{"compound": "BaCl2·2H2O", "space_group": "P2_1/c, No. 14", "method": "r2SCAN meta-GGA", "density [g/cm³]": 3.11, "energy above competing phases [meV/atom]": -6, "cohesive energy [eV/atom]": 3.87, "experimental value": "density 3.1 g/cm³ (monoclinic, 298 K)"}
{"compound": "Ca4GeO6", "space_group": "R-3c, No. 167", "method": "r2SCAN meta-GGA", "density [g/cm³]": 4.02, "cohesive energy [eV/atom]": 5.53}
{"compound": "CdAs2", "space_group": "I4_122, No. 98", "method": "r2SCAN+rVV10", "density [g/cm³]": 5.83, "energy above competing phases [meV/atom]": -25, "cohesive energy [eV/atom]": 2.62, "experimental value": "density 5.64 g/cm³ (tetragonal)"}
{"compound": "K2Al2As2O7", "space_group": "P3, No. 143", "method": "r2SCAN+rVV10", "density [g/cm³]": 3.16, "energy above competing phases [meV/atom]": 49, "cohesive energy [eV/atom]": 5.03}
{"compound": "Sn2P2S6", "space_group": "R-3, No. 148", "method": "r2SCAN+rVV10", "density [g/cm³]": 3.39, "energy above competing phases [meV/atom]": 65, "cohesive energy [eV/atom]": 3.61, "experimental value": "Sn2P2S6 (monoclinic, first modification): density 3.54 g/cm³"}
{"compound": "KCaRhH6", "space_group": "F-43m, No. 216", "method": "r2SCAN meta-GGA", "density [g/cm³]": 2.95, "energy above competing phases [meV/atom]": -10, "cohesive energy [eV/atom]": 3.02}
{"compound": "KTa3Te6", "space_group": "R-3, No. 148", "method": "optB86b-vdW", "density [g/cm³]": 6.98, "states at Fermi level [per eV per atom]": 0.505}
{"compound": "Al8C3N4", "space_group": "R-3m, No. 166", "method": "r2SCAN+rVV10", "density [g/cm³]": 3.11, "energy above competing phases [meV/atom]": 116, "cohesive energy [eV/atom]": 5.70, "states at Fermi level [per eV per atom]": 0.09, "experimental value": "density 3.05 g/cm³"}
{"compound": "Na7TlSe2", "space_group": "I4/mmm, No. 139", "method": "r2SCAN+rVV10", "density [g/cm³]": 3.25, "energy above competing phases [meV/atom]": 32, "cohesive energy [eV/atom]": 2.33, "states at Fermi level [per eV per atom]": 0.21}
{"compound": "Pa3Ir", "space_group": "I-42m", "system": "no spin", "method": "r2SCAN meta-GGA", "density [g/cm³]": 15.96, "cohesive energy [eV/atom]": 7.01, "states at Fermi level [per eV per atom]": 1.547}
{"compound": "Zr2Se3", "space_group": "R-3m", "method": "r2SCAN+D4", "density [g/cm³]": 5.85, "energy above competing phases [meV/atom]": 135, "states at Fermi level [per eV per atom]": 0.31}
{"compound": "ordered Cs0.5Na0.5IO3", "space_group": "R3, No. 146", "method": "r2SCAN meta-GGA", "density [g/cm³]": 4.46, "energy above competing phases [meV/atom]": 32, "cohesive energy [eV/atom]": 3.09}
{"compound": "CaSiF6", "space_group": "R-3, No. 148", "method": "r2SCAN+U", "density [g/cm³]": 2.80, "experimental value": "CaSiF6 (phase not stated): density 2.66 g/cm³ (291 K)"}
{"compound": "Al2CTe", "space_group": "I-42d", "method": "r2SCAN meta-GGA", "density [g/cm³]": 4.31, "cohesive energy [eV/atom]": 4.53}
{"compound": "RbSbO2", "space_group": "C2/c, No. 15", "method": "r2SCAN meta-GGA", "density [g/cm³]": 4.71, "energy above competing phases [meV/atom]": -37, "cohesive energy [eV/atom]": 3.88}
{"compound": "KAl(CN2)2", "space_group": "I4/mcm, No. 140", "method": "r2SCAN meta-GGA", "density [g/cm³]": 2.00, "energy above competing phases [meV/atom]": 7, "cohesive energy [eV/atom]": 5.45}
{"compound": "Ba4SbAsO", "space_group": "I4mm", "method": "r2SCAN+rVV10", "density [g/cm³]": 5.24, "energy above competing phases [meV/atom]": -5, "cohesive energy [eV/atom]": 4.33}
{"compound": "Lu2TlC", "space_group": "P6_3/mmc, No. 194", "method": "r2SCAN meta-GGA", "density [g/cm³]": 11.20, "energy above competing phases [meV/atom]": -15, "cohesive energy [eV/atom]": 5.15, "states at Fermi level [per eV per atom]": 0.38}
{"compound": "KIBr2Cl2", "space_group": "Fmmm, No. 69", "method": "r2SCAN+rVV10", "density [g/cm³]": 3.28, "energy above competing phases [meV/atom]": 8, "cohesive energy [eV/atom]": 2.20}
{"compound": "Li3H(OH)2", "space_group": "I4/mmm", "method": "rev-vdW-DF2", "density [g/cm³]": 1.45}
{"compound": "ZrTa5C3", "space_group": "P31m, No. 157", "method": "r2SCAN meta-GGA", "density [g/cm³]": 13.33, "energy above competing phases [meV/atom]": 39, "cohesive energy [eV/atom]": 8.26, "states at Fermi level [per eV per atom]": 0.38}
{"compound": "WReTe2", "space_group": "P-4m2, No. 115", "method": "r2SCAN+rVV10", "density [g/cm³]": 10.38, "energy above competing phases [meV/atom]": 478, "cohesive energy [eV/atom]": 5.00, "states at Fermi level [per eV per atom]": 0.52}
{"compound": "Tm4RhHg3", "space_group": "Im-3m, No. 229", "method": "r2SCAN meta-GGA", "density [g/cm³]": 12.62, "energy above competing phases [meV/atom]": 45, "states at Fermi level [per eV per atom]": 0.51}
{"compound": "ThPt3", "space_group": "I4/mmm", "method": "r2SCAN meta-GGA", "density [g/cm³]": 17.89, "cohesive energy [eV/atom]": 6.80, "states at Fermi level [per eV per atom]": 0.282}